[DFT-r2SCAN] trigonal ZnSn2Te3 [P-3m1, No. 164] (remark: doubtful): average DOS within approximately ±0.2 eV of the Fermi level = 0.166 states/eV per atom
[DFT-r2SCAN] hexagonal AlCoTi4N2 [P-6m2, No. 187], +3% strain along [0001], no Poisson relaxation: average DOS within approximately ±0.2 eV of the Fermi level = 0.765 states/eV per atom, E_strained − E_unstrained = 10.89 meV per atom, axial stress under uniaxial loading (tensile positive) = 9.486 GPa
[DFT (LDA)] rammelsbergite (NiAs2) [Pnnm], +1.2% uniaxial strain along [010]: average DOS within approximately ±0.2 eV of the Fermi level = 0.411 states/eV per atom
[DFT-PBE] orthorhombic NbTaCN [Pmm2, No. 25]: average DOS within approximately ±0.2 eV of the Fermi level = 0.554 states/eV per atom, average band velocity magnitude at E_F = 3.639 10⁵ m/s
[DFT-PBE] tetragonal InSc2YAs4 [I4/mmm, No. 139]: average DOS within approximately ±0.2 eV of the Fermi level = 0.174 states/eV per atom
[DFT-r2SCAN] rhombohedral ZnGeSb2 [R3m, No. 160]: average DOS within approximately ±0.2 eV of the Fermi level = 0.198 states/eV per atom, average band velocity magnitude at E_F = 5.003 10⁵ m/s
[DFT-PBEsol] In3Sr [P63/mmc]: average DOS within approximately ±0.2 eV of the Fermi level = 0.597 states/eV per atom
[DFT (LDA)] Hf2AlC MAX phase [P63/mmc]: average DOS within approximately ±0.2 eV of the Fermi level = 0.300 states/eV per atom
[r2SCAN+D3(BJ)] trigonal InGaPBi [P3m1, No. 156] (remark: doubtful): average DOS within approximately ±0.2 eV of the Fermi level = 0.224 states/eV per atom
[DFT-PBE] Hf2AgCd [P4mm]: average DOS within approximately ±0.2 eV of the Fermi level = 0.377 states/eV per atom, average band velocity magnitude at E_F = 5.269 10⁵ m/s, Hill shear modulus = 44.67 GPa, Hill-averaged Young's modulus = 116.0 GPa, C11 = 162.4 GPa, C12 = 43.68 GPa
[DFT-PBEsol] ScTaV2Re2 [Imm2], at 8 GPa: average DOS within approximately ±0.2 eV of the Fermi level = 0.452 states/eV per atom
[DFT-PBEsol] ScTi3C4 [Cmmm], on the lattice of ScTi3N4: average DOS within approximately ±0.2 eV of the Fermi level = 0.248 states/eV per atom
[DFT-PBE] rhombohedral SbGaPAs [R3m, No. 160]: average DOS within approximately ±0.2 eV of the Fermi level = 0.208 states/eV per atom, average band velocity magnitude at E_F = 4.090 10⁵ m/s
[r2SCAN+rVV10] tetragonal Pb2CaSb2 [I4/mmm, No. 139], external pressure of 4 GPa: average DOS within approximately ±0.2 eV of the Fermi level = 0.387 states/eV per atom
[DFT (LDA)] orthorhombic Co3Mo3Ta2 [Amm2, No. 38], external pressure of 9 GPa: average DOS within approximately ±0.2 eV of the Fermi level = 1.218 states/eV per atom
[WC] B1 YAs: average DOS within approximately ±0.2 eV of the Fermi level = 0.116 states/eV per atom
[r2SCAN+rVV10] WPBr [P-6m2], at 1 GPa: average DOS within approximately ±0.2 eV of the Fermi level = 0.912 states/eV per atom
[DFT-PBE] orthorhombic Cu3BaO4 [Cmmm, No. 65], ε_biax = +2% in the (001) plane: average DOS within approximately ±0.2 eV of the Fermi level = 0.402 states/eV per atom, E_strained − E_unstrained = 12.13 meV per atom, average in-plane stress (tensile positive) = 6.033 GPa
[optB86b-vdW] orthorhombic TiSi [Cmmm, No. 65], ε_biax = +0.5% in the (010) plane: average DOS within approximately ±0.2 eV of the Fermi level = 0.553 states/eV per atom, average band velocity magnitude at E_F = 4.346 10⁵ m/s, E_strained − E_unstrained = 0.230 meV per atom, average in-plane stress (tensile positive) = 0.905 GPa
[AM05+SOC] CoCuSn2 [P-3m1]: average DOS within approximately ±0.2 eV of the Fermi level = 0.634 states/eV per atom, average band velocity magnitude at E_F = 5.416 10⁵ m/s
[DFT-PBE] orthorhombic NiVGeSi [Pmn21, No. 31]: average DOS within approximately ±0.2 eV of the Fermi level = 0.480 states/eV per atom, spin polarisation near the Fermi level = -13.28 %, maximum spin magnetic moment on a single atom = 0.687 Bohr magnetons
[DFT-PBE] trigonal VGaC2 [P3m1, No. 156]: average DOS within approximately ±0.2 eV of the Fermi level = 0.287 states/eV per atom
[rev-vdW-DF2] monoclinic MoW2Ge3Si3 [Cm, No. 8], ε_biax = -1.5% in the (001) plane: average DOS within approximately ±0.2 eV of the Fermi level = 0.160 states/eV per atom
[DFT-r2SCAN] trigonal PbSi3C3Sn [P3m1, No. 156] (remark: doubtful): average DOS within approximately ±0.2 eV of the Fermi level = 0.178 states/eV per atom